{"compound": "orthorhombic BiCl₂F₂Rb", "space_group": "Cmcm, orthorhombic", "method": "DD-r2SCANH with spin-orbit coupling", "calculated energy gap [eV]": 5.65}
{"compound": "PdCuZn2", "space_group": "Fm-3m", "system": "wavelength: 633, thickness: 10", "method": "PBEsol, from the optical spectrum", "ω_p,intra [eV]": 8.98}
{"compound": "tetragonal BaBiLa", "space_group": "I4/mmm, tetragonal", "method": "r2SCAN+rVV10", "ρ_calc [g/cm3]": 6.81, "formation energy with respect to competing phases [meV atom⁻¹]": 24, "E_coh per atom [eV/atom]": 3.96, "Fermi-level density of states [per eV per atom]": 0.87}
{"compound": "tetragonal La₂MgO₄", "space_group": "P4₂/ncm, tetragonal", "method": "r²SCAN", "ρ_calc [g/cm3]": 6.30, "formation energy with respect to competing phases [meV atom⁻¹]": 33, "E_coh per atom [eV/atom]": 6.44}
{"compound": "rhombohedral Li₃O₁₂P₃V₂", "method": "harmonic phonons (r2SCAN+U, with PBEsol+U's Born charges)", "lowest ω_opt(Γ) (r2SCAN+U, < 0 if imaginary) [cm⁻¹]": 112, "highest Γ-point phonon frequency without LO-TO splitting (r2SCAN+U) [cm⁻¹]": 1239, "wavenumber of the softest cell-doubling mode from r²SCAN+U (negative when imaginary) [cm⁻¹]": 72, "r2SCAN+U most negative phonon frequency (0 if no imaginary modes) [cm⁻¹]": 0, "highest lattice vibrational frequency from r2SCAN with a Hubbard U correction [cm⁻¹]": 1280, "centroid of the r2SCAN+U phonon DOS [cm⁻¹]": 489}
{"compound": "monoclinic Ga₃Si₆Tc₅Zn", "space_group": "C2, monoclinic", "system": "gap: G0W0, wavelength: 589, thickness: 500", "method": "r2SCAN with independent particles and G0W0's gap, at long wavelengths", "static refractive index in the independent-particle approximation": 4.61, "long-wavelength birefringence in the independent-particle approximation": 0.394}
{"compound": "orthorhombic CaCdLi", "space_group": "Imm2, orthorhombic", "system": "wavelength: 633, thickness: 10", "method": "PBEsol, from the optical spectrum", "ω_p,intra [eV]": 4.55}
{"compound": "rhombohedral B₂O₆PbSn", "space_group": "R3̄, rhombohedral", "method": "HSE", "calculated smallest valence-to-conduction band separation at the same k-point [eV]": 5.53}
{"compound": "tetragonal InPd₂Tb₂", "space_group": "P4/mbm, tetragonal", "method": "PBEsol, quasi-harmonic to first order", "PBEsol coefficient of linear thermal expansion (CLTE) at 300 K, averaged over the three axes [10⁻⁶/K]": 13.0, "average linear thermal expansion coefficient from 300 to 1000 K calculated with PBEsol [10⁻⁶/K]": 13.3, "Grüneisen γ (PBEsol, 300 K)": 1.91, "PBEsol temperature derivative of pressure at constant volume at 300 K [MPa/K]": 3.68}
{"compound": "triclinic Al₂BaBr₆Te", "space_group": "P1, triclinic", "method": "r²SCAN", "high-frequency dielectric constant ε_∞": 3.28}
{"compound": "cubic KO₃Tc", "space_group": "Pm3̄m, cubic", "method": "GGA-PBEsol", "volume [Å3/atom]": 11.5}
{"compound": "orthorhombic INZr", "space_group": "Ama2, orthorhombic", "method": "HSE", "calculated smallest valence-to-conduction band separation at the same k-point [eV]": 2.34}
{"compound": "BaCuTeF", "space_group": "P4/nmm", "observed": "band gap = 2.3 eV (P4/nmm, 298 K, bulk)", "method": "HSE", "calculated energy gap [eV]": 1.90}
{"compound": "Hf2CoCuSn2", "space_group": "P-42c", "method": "r²SCAN", "calculated energy gap [eV]": 0.40}
{"compound": "cubic GeHN", "space_group": "P4̄3m, cubic", "method": "the Bethe-Salpeter equation (on r2SCAN's bands)", "BSE-calculated electron–hole binding energy of the lowest-lying spin-singlet exciton [eV]": 0.651, "energy of the first bright exciton relative to the lowest singlet exciton [meV]": 167, "total oscillator strength of the first bright excitonic transition [per nm³]": 0.15, "exciton singlet–triplet splitting [meV]": 278.7}
{"compound": "Na3YF6", "space_group": "P-1", "method": "a symmetry test for polarity (on r2SCAN's structure)", "intrinsic coercive electric field E_c [MV/cm]": 0.0}